Calculated properties

compound; symmetry; case; theory; remark; result; lab value
tetragonal ScBN2; No. 123; -; PBEsol; -; "electronic density of states near the Fermi level (within about 0.2 eV) 0.156 states/eV per atom; average electron speed at the Fermi level 4.826 10⁵ m/s; VRH shear modulus G 133.6 GPa; polycrystalline Young's modulus (Hill) 333.1 GPa; second-order elastic constant C11 467.2 GPa; second-order elastic constant C12 52.92 GPa"; -
orthorhombic iron tetraboride; -; -1.5% biaxial strain in the (010) plane; PBEsol; -; "electronic density of states near the Fermi level (within about 0.2 eV) 0.314 states/eV per atom; strain-induced change in total energy 5.660 meV atom⁻¹; mean in-plane normal stress in the tension-positive convention -8.662 GPa"; -
orthorhombic titanium niobium silicide (TiNbSi2); No. 65; +2.4% biaxial strain in the (001) plane; PBE; -; "electronic density of states near the Fermi level (within about 0.2 eV) 0.522 states/eV per atom; strain-induced change in total energy 10.37 meV atom⁻¹; mean in-plane normal stress in the tension-positive convention 4.316 GPa"; -
NiAs-type CrTe; P63/mmc; -; r²SCAN; -; "electronic density of states near the Fermi level (within about 0.2 eV) 0.373 states/eV per atom; spin polarisation near the Fermi level 99.91 %; largest on-site spin moment 3.944 Bohr magnetons"; ordered moment 2.45 μB (NiAs type, for Cr)
tetragonal monostrontium ruthenate; No. 140; -; WC; -; "electronic density of states near the Fermi level (within about 0.2 eV) 0.535 states/eV per atom; spin polarisation near the Fermi level -19.26 %; largest on-site spin moment 1.060 Bohr magnetons"; SrRuO3 (perovskite, Pnma): ordered moment 1.4 μB (for Ru, neutron diffraction)
hexagonal GaZn3PAs2; No. 187; on the lattice of Zn3InPAs2; WC; -; electronic density of states near the Fermi level (within about 0.2 eV) 0.565 states/eV per atom; -
orthorhombic lanthanum gold tin silicide (La2AuSn3Si3); No. 38; at 1 GPa; vdW-DF-C09; -; electronic density of states near the Fermi level (within about 0.2 eV) 0.300 states/eV per atom; -
trigonal AlGa3AsSb3; No. 156; -; PBE; -; electronic density of states near the Fermi level (within about 0.2 eV) 0.040 states/eV per atom; -
cubic FeNi intermetallic; No. 221; -; vdW-DF-cx; -; "electronic density of states near the Fermi level (within about 0.2 eV) 1.607 states/eV per atom; average electron speed at the Fermi level 2.615 10⁵ m/s; spin polarisation near the Fermi level -79.12 %; largest on-site spin moment 2.789 Bohr magnetons"; Fe0.5Ni0.5 (alloy, Fm-3m): ordered moment 2.6 μB (for Fe, neutron diffraction and magnetometry)
CoNi3B2; Fmm2; +2% uniaxial strain along [001], other dimensions held; WC; -; "electronic density of states near the Fermi level (within about 0.2 eV) 0.742 states/eV per atom; spin polarisation near the Fermi level -16.23 %; largest on-site spin moment 0.617 Bohr magnetons"; -
Ba2CeMoS6; P4/mmm; -; PBEsol; -; electronic density of states near the Fermi level (within about 0.2 eV) 0.423 states/eV per atom; -
hexagonal ReMoS2Se2; No. 187; -0.75% uniaxial strain along [11-20]; PBE+D3(BJ); -; "electronic density of states near the Fermi level (within about 0.2 eV) 0.367 states/eV per atom; strain-induced change in total energy 0.586 meV atom⁻¹; applied uniaxial stress (σ > 0 for tension) -1.382 GPa"; -
tetragonal MnFe4 intermetallic; No. 139; -; PBE; doubtful; "electronic density of states near the Fermi level (within about 0.2 eV) 0.944 states/eV per atom; spin polarisation near the Fermi level 9.62 %; largest on-site spin moment 2.346 Bohr magnetons"; -
trigonal magnesium cobalt oxide (MgCo3O4); No. 156; -; RPBE; -; "electronic density of states near the Fermi level (within about 0.2 eV) 0.567 states/eV per atom; spin polarisation near the Fermi level -77.42 %; largest on-site spin moment 2.580 Bohr magnetons"; -
PdNiTe4; P2/m; -; MS2; -; electronic density of states near the Fermi level (within about 0.2 eV) 0.466 states/eV per atom; -
tetragonal FePdCo2 intermetallic; No. 139; +2.4% biaxial strain in the (001) plane; r2SCAN+rVV10; -; "electronic density of states near the Fermi level (within about 0.2 eV) 0.730 states/eV per atom; average electron speed at the Fermi level 3.949 10⁵ m/s; spin polarisation near the Fermi level -66.44 %; largest on-site spin moment 3.047 Bohr magnetons"; -
A15 CoV3; -; -; PBEsol; doubtful; electronic density of states near the Fermi level (within about 0.2 eV) 0.765 states/eV per atom; -
tetragonal Ge3C; No. 115; -; revPBE; -; "electronic density of states near the Fermi level (within about 0.2 eV) 0.109 states/eV per atom; VRH shear modulus G 57.25 GPa; polycrystalline Young's modulus (Hill) 139.1 GPa; second-order elastic constant C11 145.9 GPa; second-order elastic constant C12 45.10 GPa; second-order elastic constant C13 49.01 GPa"; -
trigonal Nb2C (niobium hemicarbide); No. 164; -; PBEsol; -; electronic density of states near the Fermi level (within about 0.2 eV) 0.469 states/eV per atom; -
rhombohedral zirconium tantalum carbide (ZrTaC2); No. 166; -1.2% uniaxial strain along [0001]; r2SCAN+rVV10; -; "electronic density of states near the Fermi level (within about 0.2 eV) 0.260 states/eV per atom; average electron speed at the Fermi level 7.798 10⁵ m/s"; -
hexagonal LaZn2 intermetallic; No. 191; -; PBE+D3(BJ); -; "electronic density of states near the Fermi level (within about 0.2 eV) 0.829 states/eV per atom; average electron speed at the Fermi level 4.013 10⁵ m/s"; -
tetragonal hafnium iron palladium silicide (HfFePdSi2); No. 119; -; PBE; -; electronic density of states near the Fermi level (within about 0.2 eV) 0.525 states/eV per atom; -
tetragonal hafnium tantalum niobium silicide (HfTaNbSi3); No. 107; -; SCAN; -; electronic density of states near the Fermi level (within about 0.2 eV) 0.564 states/eV per atom; -
tetragonal AgO (argentic oxide); No. 131; -; PBEsol; -; "electronic density of states near the Fermi level (within about 0.2 eV) 0.429 states/eV per atom; average electron speed at the Fermi level 3.711 10⁵ m/s"; -
B1 indium mononitride; -; -; PBE; doubtful; electronic density of states near the Fermi level (within about 0.2 eV) 0.026 states/eV per atom; -
tetragonal In2AsN; No. 115; -2% biaxial strain in the (001) plane; vdW-DF; doubtful; electronic density of states near the Fermi level (within about 0.2 eV) 0.188 states/eV per atom; -
trigonal yttrium scandium nitride (YSc2N3); No. 164; -4.5% biaxial strain in the (0001) plane, other dimensions held; PBEsol; -; "electronic density of states near the Fermi level (within about 0.2 eV) 0.045 states/eV per atom; strain-induced change in total energy 82.84 meV atom⁻¹; mean in-plane normal stress in the tension-positive convention -26.26 GPa"; -
cubic platinum telluride (PtTe); No. 225; -; PBEsol; -; "electronic density of states near the Fermi level (within about 0.2 eV) 0.529 states/eV per atom; average electron speed at the Fermi level 11.33 10⁵ m/s"; -
GaCN2; P63/mmc; -; revPBE; -; electronic density of states near the Fermi level (within about 0.2 eV) 0.150 states/eV per atom; -
monoclinic AgInSn intermetallic; No. 8; -1% biaxial strain in the (010) plane; RPBE; -; electronic density of states near the Fermi level (within about 0.2 eV) 0.416 states/eV per atom; -
β-strontium disilicide; -; -; PBE; -; electronic density of states near the Fermi level (within about 0.2 eV) 0.310 states/eV per atom; -
trigonal AgIn intermetallic; No. 164; +2% biaxial strain in the (0001) plane; PBEsol; doubtful: the k-mesh, or the interpolation on it, may be too coarse; "electronic density of states near the Fermi level (within about 0.2 eV) 0.357 states/eV per atom; average electron speed at the Fermi level 9.561 10⁵ m/s"; -